We ran PBEsol on orthorhombic antipolar ZrO2 (space group No. 61, Pbca) containing aluminum on 12.5% and tungsten on 6.25% of its cation sites (unstressed, disorder represented by a single Zr26Al4W2O64 quasirandom cell) (remark: not checked against measurements) and found that its ΔE vs. monoclinic (P2_1/c) is 90.4 meV per formula unit.
When orthorhombic antipolar Hf0.5Zr0.5O2 (space group No. 61, Pbca) containing lanthanum on 9.38% and phosphorus on 9.38% of its cation sites (unstressed, disorder represented by a single Hf13Zr13La3P3O64 quasirandom cell) is calculated with PBEsol (remark: not checked against measurements), the ΔE vs. monoclinic (P2_1/c) is 36.3 meV per formula unit.